Relaxed structures from a DFT study of these cases:
- an O vacancy with added S near the interface of amorphous HfO2 on amorphous In3GaZn2O8
- an O vacancy near the interface of amorphous HfO2 on amorphous In3GaZn2O8

They can include metastable forms and reference structures, such as a clean host or a free molecule. Learned potentials proposed many of the starting structures, and made any amorphous part.

A periodic cell (Ga10Hf40In30O159SZn20, charge +4), relaxed in r2SCAN:
260
Lattice="11 0 0 0 11 0 0 0 26.6804" pbc="T T T"
O 4.397 5.751 0.337
In 1.746 9.253 0.283
O 5.112 10.997 0.506
Ga 0.842 4.083 0.746
O 3.499 8.266 0.733
In 9.638 1.828 0.941
O 10.514 5.387 0.896
Zn 5.072 1.861 1.083
O 0.435 7.771 1.132
O 7.027 5.297 1.406
Zn 6.923 7.38 1.423
O 7.44 9.665 1.487
O 8.873 7.342 1.585
In 9.633 9.389 1.79
O 0.602 2.606 1.912
O 0.716 10.201 1.919
In 1.893 0.945 1.991
O 1.961 5.058 1.965
In 4.872 9.51 1.963
In 3.668 6.514 2.104
Zn 7.23 0.414 2.284
In 8.901 5.249 2.316
O 3.586 2.142 2.429
Zn 5.918 4.117 2.409
Ga 0.756 6.449 2.419
O 9.257 0.404 2.461
O 6.442 2.272 2.47
O 9.167 3.19 2.741
O 5.405 7.613 2.758
O 3.139 10.404 2.956
Zn 3.032 3.799 3.252
O 2.135 7.319 3.336
O 4.608 5.018 3.453
O 5.779 10.71 3.545
O 10.527 5.888 3.66
In 1.559 9.234 3.718
Zn 4.239 0.862 3.852
Zn 7.763 2.438 3.898
O 10.287 9.075 3.903
In 0.005 3.372 3.955
O 7.919 5.609 4.221
O 0.719 1.257 4.272
In 9.968 0.12 4.479
In 5.78 6.567 4.614
In 9.247 7.359 4.625
O 1.858 3.926 4.756
O 8.014 0.667 4.865
O 7.295 8.062 4.921
In 6.638 9.918 5.283
O 3.545 1.319 5.546
O 7.024 3.081 5.605
O 9.777 3.61 5.621
O 3.863 6.914 5.715
Ga 8.087 4.622 5.819
O 1.868 9.325 5.804
In 2.596 5.272 6.132
In 1.563 1.071 6.218
O 6.323 5.472 6.29
O 4.798 9.69 6.432
O 10.635 0.016 6.52
O 9.927 7.832 6.542
Ga 3.38 8.473 6.546
In 7.648 1.428 6.809
Zn 5.464 3.559 6.764
Zn 0.263 9.156 6.928
Ga 4.317 0.412 6.964
O 7.494 10.367 7.166
O 3.783 4.172 7.399
O 1.005 5.473 7.44
O 5.639 1.57 7.486
O 8.799 5.183 7.51
In 10.602 3.899 7.593
O 2.756 0.29 7.927
O 0.81 2.172 7.941
Ga 9.168 6.939 7.903
Zn 6.283 6.094 8.039
O 9.02 2.28 8.057
O 2.897 8.067 8.316
In 10.248 0.577 8.555
O 6.276 4.137 8.713
O 7.549 7.478 8.696
Zn 1.455 6.66 8.91
In 6.941 9.524 8.942
O 0.426 9.726 8.873
Zn 2.188 1.914 9.282
O 10.428 6.975 9.289
In 4.283 4.425 9.422
Zn 5.557 1.357 9.482
In 2.57 9.801 9.488
In 8.006 3.499 9.571
O 8.927 10.011 9.649
O 5.092 10.422 9.587
O 5.246 6.466 9.684
O 4.007 2.423 9.869
O 10.018 4.164 9.86
O 7.303 1.644 10.193
O 2.657 5.545 10.17
Ga 10.372 8.754 10.158
O 10.186 1.183 10.582
O 2.272 0.441 10.708
O 1.525 7.9 10.679
Ga 9.787 5.843 10.783
In 3.684 7.29 10.78
In 6.918 7.011 10.9
O 1.627 2.916 11.162
O 7.953 5.177 11.205
O 9.068 7.561 11.242
O 6.702 9.076 11.161
In 8.379 0.301 11.289
Zn 0.66 0.236 11.645
In 10.634 2.95 11.61
O 3.586 9.176 11.61
Ga 5.19 10.11 11.567
In 3.581 1.891 11.882
O 10.772 9.52 11.888
In 2.005 4.763 12.033
O 5.428 0.858 12.217
O 3.958 4 12.21
O 10.848 5.269 12.218
O 5.139 6.761 12.44
In 1.373 8.331 12.727
O 10.958 1.221 13.133
O 7.763 2.021 13.123
In 9.102 8.537 13.065
Zn 7.817 5.234 13.21
O 8.306 10.444 13.174
Ga 4.772 5.157 13.322
S 8.828 3.104 13.396
O 2.199 6.427 13.441
O 2.781 0.959 13.594
O 5.389 9.881 13.686
O 7.613 7.185 13.78
O 6.295 4.393 13.948
O 10.713 7.576 13.926
Zn 5.805 8 13.867
O 1.12 3.795 13.978
Hf 6.401 0.604 14.233
Hf 0.234 5.658 14.349
Zn 3.553 10.269 14.331
Zn 9.727 0.373 14.458
Hf 1.329 1.838 14.553
O 2.24 8.82 14.604
O 9.594 2.753 14.716
O 5.157 2.005 15.125
O 4.109 5.337 15.076
O 9.453 5.392 15.264
O 8.099 0.513 15.441
Hf 3.073 7.069 15.411
O 0.402 0.171 15.531
Zn 8.029 6.708 15.632
O 4.878 8.022 15.617
Hf 5.661 3.981 15.869
O 1.331 6.082 16.015
O 2.396 2.294 16.206
O 5.864 10.856 16.195
O 3.111 10.699 16.25
O 7.331 2.887 16.497
O 6.674 5.578 16.52
Hf 9.165 3.792 16.616
Hf 1.347 9.851 16.719
Hf 4.294 1.208 16.877
O 7.661 8.072 16.933
Hf 5.777 9.014 17.169
Hf 7.72 0.93 17.336
O 2.545 7.963 17.317
O 4.435 3.474 17.396
O 0.103 3.955 17.38
O 10.77 8.309 17.351
O 9.443 10.766 17.726
Hf 2.054 3.328 17.864
Hf 0.905 6.707 17.938
O 9.261 2.203 18.11
O 8.722 4.959 18.076
O 5.884 1.317 18.332
Hf 9.014 8.866 18.356
Hf 6.986 6.114 18.452
O 5.348 7.48 18.465
O 4.496 9.97 18.513
O 7.191 10.059 18.512
O 1.274 10.734 18.482
O 3.312 1.847 18.68
O 2.174 5.167 18.76
O 0.882 2.221 19.134
Hf 10.481 0.629 19.257
Hf 10.155 3.763 19.44
O 5.99 4.795 19.362
Hf 5.18 3.007 19.495
O 10.742 5.906 19.491
O 8.339 7.277 19.507
Hf 3.696 8.245 19.497
O 1.556 7.732 19.714
O 10.064 9.502 19.973
Hf 5.907 10.784 20.061
Hf 2.48 0.74 20.173
O 6.809 2.418 20.486
O 9.795 2.034 20.648
O 8.682 4.551 20.592
Hf 1.578 5.769 20.743
O 3.653 6.603 20.698
O 4.493 1.092 20.755
O 2.692 9.765 20.766
O 5.069 9.099 20.922
O 0.587 0.235 21.029
O 0.462 4.04 21.074
O 4.249 3.728 21.161
Hf 9.315 6.367 21.152
Hf 0.689 9.118 21.249
O 7.362 10.659 21.368
O 2.259 1.973 21.777
O 0.147 7.004 21.849
Hf 7.547 3.476 21.953
O 8.066 7.62 22.1
Hf 0.247 2.156 22.151
Hf 4.447 5.52 22.279
O 6.456 5.197 22.366
O 2.291 5.644 22.6
Hf 4.152 2.189 22.695
Hf 3.905 9.166 22.661
Hf 8.214 9.536 22.683
O 1.973 8.585 22.843
O 10.24 9.405 22.796
O 8.912 5.344 23.011
O 4.194 0.068 23.129
O 6.23 2.375 23.207
O 8.982 2.603 23.22
O 4.818 7.394 23.28
O 0.588 0.694 23.732
O 4.081 4.072 23.661
O 0.479 3.28 23.833
Hf 7.306 6.581 23.808
Hf 1.389 6.891 23.893
O 8.642 10.923 24.24
O 7.288 8.643 24.272
Hf 9.753 4.23 24.549
Hf 7.554 1.699 24.647
O 3.231 1.859 24.585
Hf 10.52 10.252 24.722
O 6.153 0.203 24.903
O 10.964 5.916 24.912
O 3.775 9.213 24.865
O 5.793 5.811 24.986
O 2.831 6.323 25.097
Hf 4.149 0.14 25.282
Hf 1.194 1.9 25.286
O 0.606 8.508 25.256
O 8.045 3.519 25.417
O 8.466 6.225 25.453
Hf 3.868 4.321 25.633
Hf 4.534 7.391 25.608
Hf 7.291 9.911 26.093
O 10.876 0.555 26.219
O 10.602 3.118 26.192
O 9.299 9.149 26.217
O 2.178 3.51 26.297
Zn 6.772 4.664 26.291
O 5.302 3.154 26.373
Hf 10.055 7.117 26.369
O 2.412 0.312 26.524
O 7.955 0.973 26.61
O 6.071 8.298 26.575

A periodic cell (Ga10Hf40In30O159SZn20, charge +6), relaxed in HSE06:
260
Lattice="11 0 0 0 11 0 0 0 26.6804" pbc="T T T"
In 1.736 9.245 0.303
O 4.376 5.769 0.354
O 5.085 0.015 0.534
O 3.491 8.277 0.745
Ga 0.833 4.082 0.763
O 10.512 5.391 0.91
In 9.648 1.827 0.951
Zn 5.04 1.886 1.082
O 0.434 7.773 1.142
O 7.022 5.318 1.415
Zn 6.919 7.402 1.436
O 7.459 9.654 1.473
O 8.878 7.356 1.59
In 9.626 9.408 1.799
O 0.59 2.599 1.914
O 0.705 10.204 1.93
In 1.882 0.945 1.96
O 1.944 5.06 1.989
In 4.841 9.518 1.968
In 3.658 6.523 2.118
Zn 7.208 0.431 2.191
In 8.89 5.27 2.311
O 3.541 2.164 2.396
Zn 5.904 4.141 2.405
Ga 0.744 6.453 2.427
O 9.241 0.42 2.469
O 6.407 2.285 2.477
O 9.159 3.218 2.732
O 5.387 7.633 2.774
O 3.117 10.415 2.951
Zn 3.004 3.806 3.264
O 2.126 7.331 3.331
O 4.587 5.032 3.461
O 5.781 10.721 3.515
O 10.508 5.907 3.667
In 1.552 9.239 3.711
Zn 4.249 0.893 3.774
Zn 7.762 2.406 3.864
In 10.966 3.404 3.941
O 10.275 9.1 3.91
O 7.907 5.653 4.209
O 0.657 1.321 4.286
In 9.966 0.135 4.485
In 5.772 6.578 4.608
In 9.238 7.386 4.622
O 1.821 3.906 4.787
O 8.022 0.665 4.882
O 7.28 8.068 4.971
In 6.643 9.938 5.235
O 3.508 1.432 5.433
O 7.013 3.081 5.563
O 9.733 3.605 5.611
O 3.852 6.897 5.75
Ga 8.058 4.631 5.768
O 1.866 9.274 5.789
In 2.57 5.27 6.126
In 1.529 1.306 6.183
O 6.28 5.443 6.261
O 4.763 9.762 6.349
O 10.672 0.08 6.535
O 9.918 7.889 6.533
Ga 3.399 8.495 6.481
Zn 5.423 3.567 6.655
Ga 4.286 0.498 6.792
In 7.636 1.469 6.791
Zn 0.265 9.215 6.901
O 7.434 10.422 7.143
O 5.605 1.595 7.425
O 3.775 4.175 7.38
O 8.751 5.253 7.441
O 0.942 5.429 7.391
In 10.482 3.907 7.58
O 2.761 0.506 7.823
Ga 9.114 7.001 7.856
O 0.766 2.255 7.968
Zn 6.373 6.021 8.024
O 8.991 2.271 8.081
O 2.966 8.209 8.32
In 10.269 0.587 8.56
O 7.486 7.554 8.638
O 6.324 4.113 8.748
Zn 1.216 6.459 8.94
In 6.933 9.624 8.899
O 0.506 9.754 8.885
Zn 2.124 2.053 9.338
O 10.296 6.93 9.281
In 2.633 10.056 9.286
Zn 5.438 1.31 9.381
In 4.345 4.413 9.365
O 9.007 9.95 9.592
O 4.942 10.377 9.598
In 7.957 3.354 9.669
O 5.252 6.448 9.691
O 3.994 2.462 9.914
O 9.903 4.137 9.928
O 2.665 5.493 10.049
O 7.228 1.427 10.058
In 3.532 7.416 10.215
Ga 10.524 8.716 10.185
O 10.174 1.183 10.603
O 1.33 7.688 10.637
O 2.314 0.455 10.737
In 6.946 7.16 10.749
Ga 9.714 5.846 10.823
O 6.706 9.193 11.082
In 8.387 0.188 11.185
O 1.548 2.876 11.182
O 7.89 5.339 11.171
O 9.135 7.634 11.298
O 3.577 8.945 11.604
Ga 5.111 10.067 11.57
Zn 0.67 0.332 11.692
In 10.53 2.966 11.695
In 3.616 1.894 11.904
In 1.948 4.747 11.864
O 10.944 9.549 11.947
O 10.822 5.15 12.231
O 5.424 0.816 12.276
O 8.352 2.822 12.262
O 3.923 3.992 12.285
In 1.59 8.268 12.632
O 5.62 6.559 12.673
Zn 7.432 5.674 13.028
In 9.325 8.603 13.097
O 8.345 10.535 13.141
O 10.886 1.416 13.186
Ga 4.309 5.43 13.275
O 2.546 6.31 13.317
O 2.775 0.902 13.559
S 7.845 2.746 13.672
O 5.338 9.8 13.658
O 10.937 7.483 13.808
O 6.961 3.989 13.909
O 7.821 7.392 13.951
Zn 5.941 8.009 13.992
O 1.125 3.755 14.051
Hf 6.362 0.466 14.298
Hf 0.278 5.582 14.391
Zn 3.54 10.242 14.381
Zn 9.719 0.438 14.461
O 9.064 2.937 14.518
Hf 1.401 1.809 14.587
O 2.341 8.71 14.571
O 5.187 1.974 15.129
O 4.324 5.332 15.101
O 9.597 5.392 15.376
O 0.405 0.17 15.498
O 8.087 0.473 15.461
Hf 3.146 7.115 15.523
Zn 8.193 6.698 15.71
O 4.95 8.002 15.688
Hf 5.651 3.912 15.92
O 1.429 6.055 16.011
O 2.462 2.309 16.215
O 5.819 10.788 16.194
O 3.062 10.701 16.258
O 6.818 5.457 16.454
O 7.302 2.808 16.578
Hf 9.117 3.775 16.636
Hf 1.303 9.853 16.775
Hf 4.291 1.173 16.927
O 7.669 7.984 17.034
O 0.08 3.852 17.337
O 2.542 7.992 17.314
Hf 5.811 8.982 17.265
Hf 7.733 0.903 17.388
O 4.529 3.413 17.415
O 10.776 8.287 17.352
O 9.459 10.73 17.75
Hf 1.991 3.29 17.887
Hf 0.921 6.687 17.958
O 9.25 2.167 18.128
O 8.744 4.903 18.115
O 5.887 1.257 18.368
Hf 7.016 6.086 18.434
Hf 9.028 8.837 18.409
O 5.341 7.428 18.483
O 4.508 9.939 18.54
O 7.207 10.032 18.538
O 1.26 10.733 18.498
O 3.306 1.833 18.687
O 2.163 5.124 18.739
O 0.868 2.192 19.163
Hf 10.468 0.605 19.309
O 6.006 4.767 19.317
Hf 5.205 2.986 19.541
Hf 10.137 3.733 19.47
O 10.754 5.88 19.474
O 8.341 7.229 19.53
Hf 3.714 8.219 19.562
O 1.579 7.697 19.701
O 10.073 9.482 20.001
Hf 5.902 10.769 20.106
Hf 2.48 0.736 20.21
O 6.819 2.409 20.518
O 8.682 4.525 20.612
O 9.797 2.013 20.672
O 3.649 6.559 20.708
O 4.489 1.077 20.773
Hf 1.579 5.745 20.76
O 2.684 9.75 20.777
O 0.593 0.219 21.048
O 5.06 9.08 20.953
O 0.454 4.031 21.077
O 4.276 3.717 21.188
Hf 9.317 6.338 21.183
Hf 0.694 9.101 21.288
O 7.377 10.627 21.369
O 2.259 1.969 21.794
O 0.157 6.993 21.834
Hf 7.544 3.48 22
O 8.094 7.604 22.125
Hf 0.246 2.149 22.186
Hf 4.442 5.515 22.324
O 6.451 5.202 22.386
O 2.281 5.636 22.612
Hf 4.154 2.184 22.73
Hf 3.899 9.165 22.708
Hf 8.226 9.522 22.704
O 10.251 9.398 22.816
O 1.973 8.57 22.858
O 8.9 5.316 23.017
O 4.199 0.069 23.152
O 6.232 2.369 23.232
O 8.976 2.597 23.246
O 4.803 7.392 23.291
O 0.581 0.699 23.745
O 4.074 4.062 23.684
O 0.471 3.28 23.848
Hf 7.308 6.572 23.828
Hf 1.391 6.881 23.918
O 7.296 8.628 24.278
O 8.642 10.906 24.257
O 3.23 1.85 24.61
Hf 9.745 4.231 24.582
Hf 7.556 1.689 24.673
Hf 10.527 10.25 24.745
O 6.155 0.196 24.933
O 10.962 5.918 24.924
O 3.776 9.211 24.874
O 5.786 5.822 25
O 2.836 6.315 25.102
Hf 4.148 0.135 25.308
Hf 1.191 1.907 25.298
O 0.618 8.51 25.271
O 8.036 3.511 25.43
O 8.48 6.203 25.454
Hf 4.531 7.394 25.633
Hf 3.851 4.337 25.655
Hf 7.309 9.893 26.089
O 10.873 0.563 26.226
O 10.595 3.118 26.205
O 9.314 9.144 26.22
O 2.165 3.513 26.309
Zn 6.768 4.665 26.303
O 5.288 3.188 26.395
Hf 10.055 7.118 26.39
O 2.396 0.292 26.529
O 7.959 0.967 26.632
O 6.067 8.309 26.575

A periodic cell (Ga10Hf40In30O159SZn20, charge +5, net moment 1 μB), relaxed in HSE06:
260
Lattice="11 0 0 0 11 0 0 0 26.6804" pbc="T T T"
O 4.396 5.792 0.34
In 1.745 9.251 0.284
O 5.105 0.007 0.52
O 3.502 8.292 0.736
Ga 0.841 4.08 0.753
In 9.654 1.82 0.936
O 10.523 5.393 0.897
Zn 5.08 1.863 1.105
O 0.443 7.775 1.124
O 7.058 5.313 1.409
Zn 6.932 7.396 1.428
O 7.464 9.676 1.483
O 8.888 7.359 1.58
In 9.647 9.397 1.786
O 0.633 2.59 1.911
O 0.732 10.198 1.924
In 1.92 0.933 1.958
O 1.969 5.072 1.95
In 4.865 9.522 1.967
In 3.678 6.537 2.106
Zn 7.241 0.409 2.302
In 8.924 5.256 2.318
Zn 5.931 4.128 2.379
Ga 0.764 6.456 2.409
O 9.281 0.407 2.451
O 3.589 2.132 2.451
O 6.465 2.28 2.473
O 9.211 3.202 2.736
O 5.405 7.634 2.766
O 3.138 10.405 2.963
Zn 3.041 3.819 3.219
O 2.144 7.331 3.318
O 4.625 5.035 3.433
O 10.527 5.931 3.647
O 5.775 10.704 3.555
In 1.572 9.232 3.714
Zn 4.226 0.856 3.871
Zn 7.797 2.449 3.879
In 0.036 3.335 3.949
O 10.3 9.085 3.907
O 7.944 5.608 4.221
O 0.722 1.254 4.311
In 9.985 0.118 4.465
In 5.79 6.558 4.603
In 9.253 7.368 4.609
O 1.868 3.955 4.725
O 8.037 0.657 4.831
O 7.301 8.051 4.908
In 6.639 9.897 5.26
O 3.56 1.263 5.593
O 7.064 3.073 5.601
O 9.806 3.605 5.603
O 3.867 6.898 5.734
Ga 8.113 4.615 5.803
O 1.888 9.316 5.808
In 2.616 5.25 6.119
In 1.592 0.983 6.225
O 6.35 5.465 6.271
O 9.942 7.774 6.535
O 4.824 9.658 6.462
O 10.653 10.984 6.519
Ga 3.391 8.457 6.567
In 7.682 1.407 6.761
Zn 5.499 3.547 6.756
Zn 0.254 9.123 6.9
Ga 4.366 0.379 7.007
O 7.531 10.354 7.109
O 3.82 4.184 7.39
O 1.041 5.403 7.447
O 5.689 1.562 7.476
In 10.635 3.849 7.541
O 8.823 5.129 7.517
O 0.838 2.13 7.929
Ga 9.207 6.882 7.902
O 2.802 0.246 7.966
O 9.036 2.232 8.043
Zn 6.292 6.082 8.016
O 2.89 8.044 8.346
In 10.292 0.559 8.54
O 6.293 4.131 8.725
O 7.585 7.45 8.688
Zn 1.467 6.607 8.903
In 7.031 9.503 8.881
O 0.434 9.698 8.867
Zn 2.245 1.874 9.254
O 10.454 6.925 9.288
In 4.29 4.42 9.399
Zn 5.65 1.421 9.478
In 8.041 3.501 9.507
In 2.521 9.779 9.508
O 8.973 10.003 9.629
O 5.302 10.481 9.552
O 5.264 6.443 9.667
O 4.045 2.427 9.869
O 10.004 4.15 9.87
O 2.683 5.542 10.215
Ga 10.455 8.717 10.186
O 7.35 1.737 10.313
O 10.215 1.196 10.563
O 2.258 0.443 10.711
In 3.703 7.277 10.739
O 1.455 7.905 10.725
Ga 9.806 5.837 10.796
In 6.937 7.01 10.848
In 8.423 0.275 11.219
O 1.684 2.931 11.174
O 9.142 7.573 11.236
O 6.766 9.042 11.182
O 7.984 5.229 11.263
O 3.658 9.184 11.4
In 10.695 2.97 11.536
Ga 5.257 10.11 11.479
Zn 0.66 0.276 11.694
In 3.598 1.866 11.864
O 10.768 9.567 11.931
In 2.059 4.738 12.087
O 5.413 0.828 12.218
O 10.83 5.154 12.221
O 3.984 3.952 12.275
O 5.134 6.742 12.425
In 1.283 8.276 12.754
In 9.062 8.577 13.03
O 10.867 1.37 13.112
O 8.312 10.509 13.132
O 7.639 2.067 13.198
Zn 7.854 5.395 13.23
Ga 4.853 5.131 13.307
O 2.734 0.934 13.55
S 8.734 3.02 13.472
O 2.131 6.382 13.458
O 5.336 9.86 13.671
O 7.599 7.288 13.825
O 10.633 7.523 13.891
Zn 5.754 7.996 13.857
O 1.083 3.771 14.03
O 6.404 4.436 13.972
Hf 6.336 0.553 14.25
Zn 3.514 10.258 14.325
Hf 0.211 5.619 14.359
Zn 9.693 0.332 14.472
O 2.243 8.78 14.54
Hf 1.332 1.812 14.561
O 9.458 2.713 14.749
O 4.137 5.337 15.038
O 5.137 2.006 15.122
O 9.351 5.331 15.152
O 8.043 0.468 15.442
Hf 3.046 7.053 15.398
O 0.38 0.135 15.456
O 4.841 8.009 15.624
Zn 7.998 6.726 15.656
Hf 5.641 3.984 15.879
O 1.292 6.082 16.015
O 2.369 2.301 16.203
O 3.058 10.718 16.229
O 5.796 10.845 16.193
O 7.298 2.877 16.504
O 6.677 5.558 16.546
Hf 9.098 3.825 16.661
Hf 1.323 9.846 16.742
Hf 4.261 1.219 16.884
O 7.625 8.061 16.975
Hf 5.739 9.009 17.179
Hf 7.691 0.933 17.342
O 2.481 7.995 17.263
O 4.419 3.465 17.386
O 0.058 3.956 17.361
O 10.73 8.316 17.359
O 9.413 10.783 17.738
Hf 2.012 3.337 17.861
Hf 0.882 6.726 17.949
O 9.217 2.226 18.112
O 8.72 5.009 18.092
O 5.857 1.316 18.333
Hf 8.983 8.882 18.381
Hf 6.959 6.137 18.476
O 5.315 7.482 18.472
O 4.47 9.964 18.518
O 7.158 10.07 18.501
O 1.242 10.757 18.47
O 3.282 1.863 18.679
O 2.142 5.172 18.744
O 0.851 2.237 19.126
Hf 10.457 0.642 19.271
O 5.972 4.792 19.349
Hf 5.164 3.009 19.511
Hf 10.148 3.773 19.458
O 10.734 5.916 19.5
O 8.32 7.291 19.528
Hf 3.692 8.252 19.541
O 1.56 7.737 19.703
O 10.055 9.522 19.973
Hf 5.883 10.788 20.066
Hf 2.462 0.756 20.183
O 6.787 2.426 20.495
O 8.669 4.557 20.594
O 9.788 2.046 20.651
O 3.636 6.593 20.707
O 4.472 1.097 20.752
Hf 1.57 5.779 20.75
O 2.668 9.78 20.77
O 5.041 9.103 20.932
O 0.574 0.251 21.023
O 0.452 4.051 21.074
O 4.251 3.733 21.181
Hf 9.309 6.369 21.165
Hf 0.675 9.129 21.261
O 7.343 10.637 21.354
O 2.248 1.982 21.782
O 0.146 7.018 21.84
Hf 7.529 3.49 21.963
O 8.074 7.624 22.117
Hf 0.235 2.167 22.164
Hf 4.434 5.527 22.308
O 6.447 5.215 22.374
O 2.278 5.65 22.606
Hf 4.146 2.196 22.709
Hf 3.89 9.179 22.686
Hf 8.206 9.542 22.689
O 1.963 8.593 22.844
O 10.233 9.416 22.795
O 8.904 5.343 23.008
O 4.2 0.08 23.139
O 6.227 2.382 23.215
O 8.972 2.617 23.22
O 4.798 7.408 23.282
O 0.576 0.709 23.729
O 4.078 4.075 23.681
O 0.464 3.287 23.84
Hf 7.309 6.587 23.816
Hf 1.391 6.901 23.904
O 8.642 10.924 24.234
O 7.291 8.647 24.275
Hf 7.562 1.702 24.646
O 3.227 1.855 24.594
Hf 9.742 4.246 24.562
Hf 10.521 10.259 24.724
O 6.158 0.216 24.921
O 10.964 5.929 24.912
O 3.773 9.227 24.864
O 5.79 5.833 24.989
O 2.839 6.337 25.098
Hf 4.154 0.148 25.293
Hf 1.192 1.915 25.281
O 0.614 8.523 25.257
O 8.035 3.524 25.41
O 8.479 6.213 25.446
Hf 4.54 7.414 25.619
Hf 3.858 4.356 25.651
Hf 7.306 9.922 26.098
O 10.887 0.562 26.211
O 10.597 3.122 26.201
O 9.311 9.156 26.213
O 2.169 3.523 26.29
Zn 6.775 4.678 26.293
O 5.275 3.209 26.439
Hf 10.056 7.123 26.378
O 2.413 0.306 26.53
O 7.978 0.979 26.597
O 6.076 8.319 26.58
